Relaxed structures from a DFT study of these cases:
- C on O's site with added H near the interface of amorphous HfO2 on amorphous InGaZnO4
- C on O's site near the interface of amorphous HfO2 on amorphous InGaZnO4

They can include metastable forms and reference structures, such as a clean host or a free molecule. Learned potentials proposed many of the starting structures, and made any amorphous part.

A periodic cell (CGa20HHf40In20O159Zn20, charge +1), relaxed in r2SCAN:
261
Lattice="11 0 0 0 11 0 0 0 26.3517" pbc="T T T"
O 7.823 0.99 0.038
In 1.72 9.252 0.009
O 6.017 8.36 0.188
Ga 1.197 5.067 0.303
O 10.624 7.708 0.332
O 5.236 10.993 0.388
O 4.339 5.712 0.457
O 3.358 8.203 0.67
H 9.995 5.825 0.835
C 10.899 6.458 0.905
Zn 5.24 1.926 0.996
In 9.619 2.361 0.957
O 7.679 9.688 1.608
Zn 6.96 7.535 1.732
In 9.722 9.231 1.716
O 0.699 10.014 1.677
In 1.79 0.885 1.836
O 7.096 5.469 1.817
In 4.754 9.514 1.806
O 0.584 2.545 1.981
Zn 7.345 0.558 2.086
O 3.623 2.006 2.138
O 1.882 5.107 2.17
O 6.59 2.378 2.329
In 3.584 6.501 2.283
O 8.745 7.418 2.572
O 9.163 1.04 2.724
O 9.2 3.782 2.681
Ga 0.606 6.512 2.712
Zn 6.04 4.111 2.785
O 5.276 7.717 2.842
O 3.121 10.344 2.801
Zn 2.931 3.589 2.907
Ga 8.683 5.543 2.903
O 1.88 7.74 3.061
O 5.818 10.796 3.348
O 4.455 4.788 3.502
Ga 1.514 9.511 3.572
Zn 4.161 0.835 3.686
In 0.145 3.69 3.71
Zn 8.132 2.439 3.841
O 10.365 9.275 3.866
O 1.187 0.467 4.036
O 10.44 5.806 3.972
In 10.15 0.363 4.548
O 1.99 3.761 4.649
O 7.724 5.919 4.569
In 9.142 7.723 4.694
In 5.706 7.165 4.807
Ga 6.78 10.338 4.829
O 3.575 6.73 4.952
O 7.23 8.603 5.042
O 6.777 3.185 5.061
O 10.189 2.572 5.183
O 8.145 0.565 5.257
O 3.722 1.606 5.38
O 2.011 9.33 5.433
In 3.588 4.713 5.562
Ga 7.24 4.727 5.915
In 1.978 0.553 6.062
Zn 5.402 2.071 6.065
Ga 2.948 7.929 6.155
O 5.925 0.027 6.325
O 5.635 5.583 6.292
O 10.933 10.722 6.478
O 9.884 7.559 6.612
O 4.726 8.39 6.695
Zn 0.405 8.799 6.844
Ga 10.639 3.024 6.911
Ga 7.726 0.932 7.082
O 8.306 4.874 7.414
O 0.054 4.73 7.461
O 1.803 7.392 7.469
Ga 4.836 10.074 7.466
O 0.993 1.889 7.604
O 3.277 4.467 7.601
Ga 9.748 6.058 7.623
O 9.181 2.148 7.746
O 6.446 2.195 7.707
O 3.096 10.643 7.687
Zn 5.544 6.907 7.751
Zn 1.723 5.561 8.137
O 8.444 10.578 8.103
In 10.388 0.388 8.437
O 7.181 7.241 8.703
O 0.566 9.525 8.848
In 7.804 3.414 8.928
O 5.712 10.356 9.037
Zn 2.019 2.238 9.164
Ga 4.2 4.489 9.285
O 4.504 6.392 9.28
In 7.544 9.165 9.273
Ga 2.355 9.96 9.266
Zn 5.503 1.347 9.437
O 10.239 6.645 9.361
O 3.931 2.635 9.552
O 6.1 4.44 10.024
O 3.63 8.858 9.983
O 2.379 5.372 10.136
Ga 10.873 8.313 10.081
O 2.156 0.435 10.293
O 7.173 1.922 10.29
O 10.095 0.931 10.41
O 8.971 3.953 10.63
In 6.327 6.562 10.568
Ga 3.137 7.11 10.551
O 9.258 9.027 10.62
Ga 9.609 5.671 10.808
O 1.357 2.724 10.962
O 1.377 7.901 11.077
O 6.476 8.754 11.112
Ga 4.898 9.814 11.077
O 5.061 0.634 11.303
In 8.323 0.63 11.373
Zn 0.644 0.612 11.563
In 3.399 1.81 11.574
Zn 6.79 3.345 11.698
Ga 1.703 4.38 11.66
O 8.171 6.427 11.652
O 10.981 5.18 11.928
O 4.545 6.723 11.893
O 3.513 3.892 12.139
In 9.851 3.232 12.482
In 8.579 8.444 12.569
O 0.278 9.965 12.588
O 4.186 9.38 12.75
O 7.934 2.165 12.906
Ga 4.48 5.195 12.89
Ga 1.052 8.337 12.959
O 8.136 10.511 13.069
O 10.779 1.563 13.218
O 6.221 4.536 13.166
O 2.665 1.017 13.349
O 2.005 6.696 13.44
O 10.39 7.479 13.364
Zn 5.502 8.217 13.415
O 1.195 3.923 13.602
Zn 7.779 5.812 13.738
O 7.207 7.637 13.866
O 9.386 4.605 14.034
Zn 10.251 10.729 13.973
Hf 0.229 5.729 14.135
Zn 3.295 10.311 14.136
Hf 1.434 2.12 14.464
Hf 7.46 1.011 14.649
O 4.265 5.507 14.716
O 1.857 8.869 14.728
O 5.685 2.289 15.064
Hf 3.003 7.138 15.238
O 4.726 8.216 15.278
Hf 5.707 4.266 15.395
O 8.993 10.93 15.453
O 0.679 0.347 15.557
O 6.098 10.858 15.684
O 8.449 2.401 15.775
O 2.885 2.626 15.841
O 7.36 5.266 15.754
O 1.654 5.67 15.831
O 10.21 6.052 15.931
O 0.114 2.835 15.95
O 3.374 10.73 16.053
Hf 9.214 4.301 16.237
Hf 4.526 1.291 16.486
Hf 10.034 1.203 16.64
Hf 5.872 9.068 16.688
Hf 1.356 9.757 16.69
O 7.583 8.158 16.893
O 2.455 7.88 17.099
O 10.84 8.315 17.147
O 5.377 4.282 17.32
Hf 0.619 6.451 17.441
Hf 1.766 3.381 17.46
O 10.885 4.375 17.686
O 5.143 7.42 17.861
O 10.476 10.646 17.901
O 5.853 1.473 18
O 8.324 4.666 18.033
Hf 6.797 6.149 18.122
Hf 9.072 8.841 18.13
O 3.49 2.312 18.246
O 9.388 2.07 18.376
O 2.256 10.273 18.359
O 2.129 5.173 18.537
O 5.158 9.929 18.475
O 1.065 1.967 18.62
O 7.999 10.489 18.596
Hf 3.649 8.503 18.943
Hf 5.248 3.216 19.101
O 8.127 7.266 19.173
O 10.589 6.174 19.329
Hf 9.808 3.927 19.372
Hf 2.587 0.898 19.643
O 1.748 7.77 19.564
Hf 6.33 0.266 19.721
Hf 9.66 0.503 19.701
O 5.887 5.301 19.668
O 6.893 2.48 20.095
O 10.008 8.941 20.05
O 4.578 1.302 20.345
Hf 1.383 5.793 20.335
O 4.316 7.61 20.63
O 3.041 9.945 20.561
O 0.486 0.199 20.667
O 4.206 3.839 20.749
O 0.486 4.05 20.689
O 8.726 4.937 20.742
O 9.625 2.312 20.883
Hf 0.981 9.118 20.851
O 8.13 0.127 20.988
Hf 9.238 6.997 20.954
O 2.302 2.037 21.348
O 5.901 10.036 21.433
Hf 4.705 5.701 21.497
Hf 7.558 3.521 21.68
O 0.262 7.166 21.658
O 7.663 8.015 21.802
Hf 0.419 2.322 21.874
O 2.597 5.94 21.927
O 6.552 5.21 22.242
Hf 4.168 9.256 22.243
Hf 4.158 2.342 22.292
O 2.139 8.737 22.5
Hf 7.679 9.946 22.55
O 3.995 0.244 22.846
O 6.206 2.376 22.835
O 9.056 6.282 22.966
O 5.114 7.453 23.13
O 9.727 9.283 23.058
O 4.224 4.313 23.164
O 8.609 3.303 23.377
Hf 1.62 7.01 23.364
O 0.714 0.985 23.453
O 0.402 3.519 23.515
Hf 7.11 6.739 23.482
O 8.633 0.533 23.765
O 3.304 2.185 24.288
O 7.541 8.622 24.333
O 6.244 0.078 24.382
O 0.085 6.264 24.428
Hf 10.392 10.786 24.377
Hf 9.729 4.611 24.483
Hf 7.357 2.023 24.618
O 0.633 8.968 24.644
O 3.917 9.272 24.554
O 2.94 6.365 24.692
Hf 9.728 7.85 24.694
Hf 4.146 0.258 24.855
O 5.896 5.772 24.934
Hf 1.254 2.338 25.024
Hf 4.211 4.292 25.136
O 8.508 6.219 25.299
Hf 4.538 7.386 25.399
O 5.592 2.853 25.649
O 8.358 3.524 25.83
O 9.309 9.64 25.842
O 10.772 1.175 25.881
Hf 7.211 10.014 25.909
O 10.895 3.795 25.985
O 2.404 3.853 25.959
O 2.382 0.376 26.068
Zn 7.163 5.036 26.302

A periodic cell (CGa20HHf40In20O159Zn20, charge +4, net moment 1 μB), relaxed in r2SCAN:
261
Lattice="11 0 0 0 11 0 0 0 26.3517" pbc="T T T"
Zn 6.85 4.843 0
O 7.888 1.066 0.124
In 1.793 9.18 0.084
O 6.071 8.406 0.32
O 4.53 5.662 0.398
O 5.188 0.024 0.462
O 10.921 7.414 0.596
Ga 0.953 4.536 0.744
C 10.501 6.125 0.705
O 3.482 8.219 0.674
In 9.611 2.219 0.897
Zn 5.125 1.951 0.972
H 7.195 3.027 1.516
O 7.771 9.797 1.616
O 0.762 2.601 1.745
In 9.751 9.128 1.744
O 7.288 5.394 1.817
Zn 6.935 7.384 1.762
O 0.755 9.945 1.757
In 1.885 0.827 1.875
In 4.799 9.566 1.902
Zn 7.413 0.618 2.14
In 3.614 6.522 2.079
O 6.617 2.622 2.18
O 1.992 5.128 2.156
O 3.665 1.999 2.278
Ga 9.25 5.587 2.428
O 8.727 7.434 2.527
O 9.382 3.717 2.595
O 9.18 1.133 2.907
Zn 3.081 3.665 2.928
O 5.23 7.72 2.92
O 1.924 7.547 3.018
O 3.083 10.35 2.975
Zn 6.228 4.417 3.158
O 5.869 10.983 3.237
Ga 1.499 9.251 3.518
O 4.439 4.953 3.612
In 0.179 3.022 3.701
Zn 4.149 0.847 3.9
Ga 1.309 5.98 3.904
O 10.404 9.245 3.888
O 10.462 5.946 3.954
O 1.02 0.981 4.118
Zn 8.313 2.593 4.052
O 1.736 4.109 4.471
In 10.047 0.193 4.666
O 7.576 6.016 4.652
In 9.132 7.591 4.653
In 5.774 7.215 4.845
Ga 6.688 10.403 4.792
O 6.734 3.319 4.94
O 7.249 8.714 5.018
O 9.95 2.664 5.311
O 2.593 6.361 5.287
O 8.02 0.569 5.403
O 3.605 2.159 5.384
O 1.895 9.365 5.36
In 3.493 4.477 5.707
O 5.239 0.037 5.763
Zn 5.411 2.083 6.024
Ga 7.132 4.816 5.969
In 1.88 0.642 6.073
Ga 2.695 7.916 6.207
O 5.429 5.589 6.272
O 4.556 8.271 6.477
O 9.786 7.607 6.631
O 10.891 10.787 6.552
Ga 10.553 3.177 6.984
Zn 0.223 8.871 7.001
Ga 7.893 1.008 7.217
Ga 4.681 10.034 7.2
O 8.213 4.884 7.445
O 10.965 4.872 7.507
O 0.945 2.01 7.57
O 6.472 2.143 7.601
O 2.974 10.609 7.596
O 3.089 4.441 7.739
Ga 9.601 6.149 7.7
Zn 5.407 6.921 7.745
O 1.73 7.622 7.731
O 9.197 2.244 7.893
Zn 1.641 5.704 8.195
O 8.554 10.653 8.232
In 10.465 0.536 8.603
O 7.112 7.248 8.603
O 5.806 10.389 8.55
O 0.45 9.628 8.927
In 7.702 3.461 8.979
Zn 2.054 2.367 9.084
In 7.49 9.177 9.176
Ga 2.295 9.939 9.232
Zn 5.478 1.242 9.313
O 4.449 6.4 9.29
Ga 4.121 4.496 9.378
O 10.148 6.73 9.418
O 3.971 2.604 9.49
O 3.616 8.879 9.932
O 6.048 4.463 10.047
O 2.08 0.46 10.196
O 2.336 5.42 10.182
Ga 10.791 8.397 10.16
O 7.095 1.891 10.251
In 6.308 6.596 10.533
O 10.055 1.105 10.553
Ga 3.095 7.143 10.562
O 9.159 9.126 10.649
O 8.874 3.997 10.656
Ga 9.578 5.691 10.849
O 1.399 2.747 10.912
O 6.397 8.789 10.983
O 4.998 0.531 11.125
O 1.353 7.964 11.064
Ga 4.797 9.739 11.143
In 8.241 0.565 11.335
In 3.397 1.787 11.479
Zn 0.663 0.642 11.583
O 8.133 6.482 11.639
Zn 6.767 3.333 11.701
Ga 1.713 4.379 11.672
O 10.947 5.123 11.928
O 4.545 6.743 11.891
O 3.593 3.893 12.006
In 9.804 3.171 12.421
In 8.567 8.465 12.605
O 0.246 9.967 12.553
O 4.13 9.328 12.791
O 7.903 2.136 12.872
Ga 4.5 5.184 12.853
Ga 1.043 8.348 12.956
O 8.052 10.506 13.074
O 6.242 4.536 13.18
O 2.694 1.02 13.287
O 10.819 1.599 13.253
O 10.381 7.466 13.33
O 1.988 6.701 13.397
Zn 5.476 8.157 13.416
O 1.307 3.956 13.573
Zn 7.8 5.804 13.716
O 7.188 7.614 13.857
O 9.383 4.576 14.021
Zn 10.303 10.75 13.973
Hf 0.222 5.709 14.098
Zn 3.272 10.331 14.145
Hf 1.494 2.151 14.429
Hf 7.482 0.996 14.627
O 4.258 5.482 14.679
O 1.856 8.871 14.71
O 5.718 2.289 15.053
Hf 3.006 7.123 15.184
O 4.726 8.192 15.261
Hf 5.713 4.258 15.363
O 9.033 10.917 15.43
O 0.737 0.348 15.529
O 8.5 2.394 15.743
O 6.103 10.869 15.66
O 2.944 2.613 15.831
O 7.357 5.277 15.814
O 1.67 5.658 15.785
O 0.183 2.837 15.923
O 10.228 6.029 15.915
O 3.406 10.712 16.064
Hf 9.232 4.288 16.232
Hf 4.568 1.277 16.473
Hf 10.085 1.21 16.587
Hf 5.881 9.074 16.633
O 7.65 8.309 16.712
Hf 1.394 9.758 16.669
O 2.501 7.849 17.071
O 10.898 8.298 17.079
O 5.404 4.258 17.31
Hf 1.803 3.341 17.447
Hf 0.672 6.435 17.384
O 10.921 4.332 17.674
O 5.225 7.388 17.817
O 10.524 10.635 17.84
Hf 9.104 8.888 17.95
O 5.906 1.441 17.999
Hf 6.783 6.042 18.036
O 8.361 4.607 18.065
O 3.535 2.261 18.238
O 9.445 2.05 18.34
O 2.279 10.226 18.374
O 2.175 5.132 18.503
O 5.204 9.893 18.477
O 1.111 1.931 18.627
O 8.053 10.502 18.583
Hf 3.695 8.451 18.89
O 8.206 7.26 18.969
Hf 5.294 3.167 19.085
O 10.649 6.127 19.259
Hf 9.849 3.884 19.355
O 1.794 7.715 19.542
Hf 9.712 0.481 19.648
Hf 2.632 0.864 19.623
O 5.94 5.235 19.636
Hf 6.378 0.225 19.697
O 10.076 8.914 19.958
O 6.949 2.464 20.1
Hf 1.418 5.73 20.292
O 4.636 1.257 20.352
O 4.351 7.532 20.55
O 3.087 9.896 20.556
O 0.515 0.154 20.666
O 4.22 3.778 20.724
O 0.536 3.992 20.686
Hf 9.341 7.028 20.657
O 9.667 2.281 20.846
O 8.851 4.971 20.836
Hf 1.046 9.074 20.808
O 8.205 0.1 20.981
O 2.337 1.963 21.37
Hf 4.714 5.64 21.422
O 5.99 9.947 21.455
O 0.262 7.104 21.629
Hf 7.618 3.507 21.663
O 7.859 7.921 21.735
Hf 0.448 2.245 21.858
O 2.636 5.849 21.882
O 6.568 5.195 22.195
Hf 4.2 9.252 22.202
Hf 4.19 2.312 22.283
O 2.151 8.693 22.502
Hf 7.806 9.87 22.502
O 4.047 0.219 22.845
O 6.243 2.405 22.835
O 4.993 7.368 23.016
O 4.245 4.268 23.172
O 9.705 9.088 23.21
O 8.697 3.165 23.33
Hf 6.992 6.848 23.278
Hf 1.766 6.915 23.325
O 0.656 0.856 23.471
O 0.449 3.397 23.539
O 8.833 6.206 23.768
O 8.571 0.363 23.896
O 7.153 8.749 24.234
O 3.305 2.144 24.323
O 0.256 6.122 24.335
Hf 10.38 10.642 24.428
Hf 9.805 4.465 24.466
O 3.997 9.242 24.533
O 6.166 0.316 24.591
Hf 7.33 2.059 24.598
O 3.1 6.322 24.704
Hf 9.943 7.653 24.818
O 0.683 8.857 24.764
Hf 4.147 0.225 24.863
Hf 1.263 2.164 25.042
O 6.183 6.03 24.966
Hf 4.021 4.317 25.134
Hf 4.699 7.434 25.355
O 8.267 3.582 25.746
O 5.594 3.069 25.751
O 9.28 9.372 25.896
Hf 7.216 10.042 25.939
O 10.804 0.934 25.957
O 10.811 3.51 25.962
O 2.301 3.768 26.008
O 2.401 0.324 26.121
O 9.476 5.959 26.16

A periodic cell (CGa20HHf40In20O159Zn20, charge +4, net moment 1 μB), relaxed in r2SCAN:
261
Lattice="11 0 0 0 11 0 0 0 26.3517" pbc="T T T"
O 7.875 0.949 0.062
O 6.091 8.327 0.219
O 4.472 5.67 0.39
O 5.246 10.983 0.388
O 3.453 8.202 0.724
Ga 1.287 4.128 0.833
O 0.25 7.132 0.762
In 9.593 2.32 0.87
Zn 5.029 1.894 0.96
H 7.084 3.046 1.226
C 10.618 6.28 1.173
O 7.694 9.729 1.65
O 0.831 9.886 1.64
O 0.733 2.544 1.757
Zn 7.062 7.569 1.805
In 9.75 9.415 1.799
In 1.885 0.79 1.879
O 7.277 5.505 1.888
In 4.805 9.568 1.861
Zn 7.37 0.653 2.034
O 6.585 2.672 1.976
In 3.626 6.515 2.104
O 1.967 5.099 2.161
O 3.632 2.001 2.296
O 8.921 7.5 2.488
O 9.386 3.754 2.701
O 9.188 1.08 2.793
Ga 8.976 5.58 2.868
O 5.289 7.756 2.887
Zn 6.159 4.339 3.028
O 3.11 10.339 2.965
Zn 3.134 3.639 3.091
O 1.946 7.5 3.075
O 5.88 0.028 3.193
Ga 1.563 9.235 3.504
O 4.451 5 3.591
In 0.206 3.075 3.734
Zn 4.154 0.824 3.92
O 10.495 9.36 3.869
Zn 8.334 2.525 4.033
Ga 1.333 5.997 4.03
O 1.057 1.035 4.099
O 10.492 5.996 4.083
O 1.762 4.146 4.521
O 7.788 6.014 4.541
In 10.106 0.282 4.711
In 9.263 7.746 4.684
Ga 6.725 10.447 4.743
O 6.76 3.347 4.828
In 5.856 7.258 4.804
O 7.331 8.756 4.945
O 9.977 2.637 5.326
O 8.049 0.619 5.374
O 3.639 2.209 5.352
O 2.646 6.373 5.365
O 1.949 9.371 5.353
O 5.272 0.059 5.728
In 3.583 4.513 5.763
Ga 7.242 4.818 5.868
Zn 5.448 2.121 5.991
In 1.931 0.678 6.087
O 5.57 5.645 6.196
Ga 2.767 7.958 6.241
O 4.635 8.298 6.475
O 10.958 10.812 6.57
O 9.827 7.678 6.675
Ga 10.578 3.202 7.007
Zn 0.295 8.905 7.048
Ga 7.913 1.024 7.222
Ga 4.738 10.064 7.193
O 8.264 4.9 7.387
O 0.004 4.91 7.489
O 0.974 2.043 7.587
O 6.504 2.186 7.564
O 3.026 10.621 7.605
Ga 9.63 6.183 7.702
Zn 5.489 6.926 7.73
O 3.14 4.479 7.765
O 1.794 7.664 7.765
O 9.22 2.264 7.903
Zn 1.677 5.734 8.204
O 8.607 10.654 8.192
O 5.877 10.442 8.525
In 10.493 0.565 8.625
O 7.183 7.256 8.611
In 7.71 3.5 8.955
O 0.489 9.658 8.959
Zn 2.074 2.387 9.11
In 7.536 9.198 9.173
Ga 2.34 9.966 9.244
Zn 5.488 1.267 9.32
O 4.493 6.438 9.272
Ga 4.153 4.522 9.402
O 10.187 6.744 9.427
O 3.991 2.622 9.513
O 6.066 4.488 10.047
O 3.655 8.912 9.961
O 2.102 0.48 10.216
O 7.116 1.915 10.226
O 2.382 5.437 10.192
Ga 10.827 8.412 10.178
In 6.329 6.625 10.537
O 10.061 1.118 10.579
O 8.89 4.018 10.634
Ga 3.13 7.17 10.558
O 9.188 9.135 10.652
O 1.4 2.764 10.923
Ga 9.595 5.709 10.852
O 6.433 8.816 10.98
O 5.026 0.55 11.143
O 1.385 7.968 11.084
Ga 4.834 9.757 11.181
In 8.229 0.579 11.338
In 3.41 1.797 11.501
Zn 0.675 0.624 11.601
Zn 6.777 3.341 11.694
Ga 1.728 4.394 11.68
O 8.145 6.491 11.65
O 10.963 5.13 11.926
O 4.562 6.765 11.888
O 3.595 3.901 12.026
In 9.818 3.157 12.384
In 8.574 8.47 12.602
O 0.248 9.954 12.573
Ga 4.504 5.208 12.849
O 4.17 9.345 12.828
O 7.899 2.138 12.87
Ga 1.044 8.331 12.973
O 8.057 10.508 13.076
O 6.24 4.546 13.162
O 2.662 1.001 13.28
O 10.8 1.584 13.257
O 10.382 7.453 13.329
O 1.99 6.683 13.426
Zn 5.491 8.172 13.479
O 1.295 3.939 13.579
Zn 7.797 5.807 13.716
O 7.21 7.632 13.886
O 9.383 4.556 14.001
Zn 10.278 10.743 13.977
Hf 0.213 5.69 14.099
Zn 3.247 10.32 14.157
Hf 1.462 2.134 14.429
Hf 7.467 0.979 14.63
O 4.254 5.481 14.677
O 1.839 8.846 14.734
O 5.699 2.256 15.022
Hf 2.986 7.09 15.223
Hf 5.703 4.236 15.339
O 4.705 8.172 15.309
O 9.015 10.909 15.442
O 0.703 0.324 15.555
O 6.107 10.827 15.678
O 8.476 2.375 15.762
O 2.918 2.609 15.813
O 7.346 5.26 15.769
O 1.648 5.621 15.818
O 0.156 2.82 15.929
O 10.204 6.023 15.902
O 3.381 10.707 16.061
Hf 9.199 4.277 16.203
Hf 4.538 1.268 16.45
Hf 10.062 1.187 16.621
Hf 5.854 9.05 16.684
Hf 1.333 9.718 16.678
O 7.555 8.1 16.9
O 2.43 7.825 17.098
O 10.823 8.273 17.136
O 5.362 4.227 17.264
Hf 1.773 3.349 17.42
Hf 0.607 6.408 17.404
O 10.873 4.338 17.67
O 5.125 7.382 17.858
O 10.457 10.608 17.892
O 5.873 1.431 17.976
O 8.315 4.623 18.029
Hf 6.803 6.125 18.035
Hf 9.065 8.796 18.108
O 3.497 2.26 18.213
O 9.394 2.033 18.376
O 2.25 10.206 18.351
O 2.12 5.135 18.52
O 5.135 9.887 18.48
O 1.071 1.912 18.566
O 7.989 10.435 18.609
Hf 3.625 8.44 18.909
Hf 5.268 3.171 19.028
O 8.14 7.205 19.149
Hf 9.787 3.894 19.342
O 10.575 6.123 19.326
Hf 2.574 0.856 19.576
O 5.859 5.247 19.588
O 1.74 7.72 19.593
Hf 6.319 0.218 19.687
Hf 9.636 0.466 19.675
O 10.014 8.865 20.038
O 6.883 2.452 20.094
O 4.571 1.236 20.316
Hf 1.359 5.724 20.3
O 4.317 7.557 20.626
O 2.995 9.894 20.561
O 0.441 0.165 20.663
O 4.155 3.764 20.656
O 0.487 3.965 20.668
O 8.753 4.91 20.78
O 9.574 2.291 20.903
Hf 9.25 6.96 20.903
Hf 0.964 9.065 20.869
O 8.129 0.101 21.006
O 2.292 1.95 21.321
Hf 4.686 5.582 21.341
O 5.907 9.986 21.402
Hf 7.598 3.458 21.667
O 0.251 7.095 21.682
Hf 0.403 2.244 21.83
O 7.668 8.008 21.751
O 2.61 5.835 21.878
O 6.523 5.189 22.148
Hf 4.163 2.275 22.197
Hf 4.145 9.236 22.16
O 2.129 8.668 22.548
Hf 7.652 9.945 22.54
O 4.062 0.169 22.822
O 6.233 2.301 22.821
O 9.731 9.251 23.039
O 4.276 4.246 23.109
O 8.996 6.274 23.089
O 5.1 7.599 23.205
Hf 6.999 6.778 23.302
Hf 1.702 6.884 23.328
O 0.709 0.844 23.43
O 8.577 3.307 23.442
O 0.381 3.409 23.524
O 8.636 0.467 23.839
O 3.239 2.09 24.119
O 7.598 8.528 24.34
O 0.149 6.212 24.389
Hf 10.395 10.706 24.4
O 6.284 10.957 24.368
Hf 9.763 4.624 24.51
Hf 7.342 2.002 24.599
O 3.082 6.275 24.648
Hf 9.739 7.767 24.552
O 3.785 9.31 24.734
Hf 4.236 0.308 24.808
O 0.58 8.855 24.785
Hf 1.311 2.206 24.921
O 6.03 5.789 24.886
Hf 4.235 4.304 25.073
Hf 4.609 7.399 25.391
O 5.477 2.661 25.544
O 8.874 6.202 25.623
O 10.785 1.117 25.868
O 8.27 3.501 25.903
O 9.364 9.412 25.947
Hf 7.269 9.929 25.921
O 2.543 3.582 25.994
O 10.899 3.827 26.034
O 2.448 0.473 26.09
In 1.982 9.35 26.184
Zn 7.285 5.241 26.322
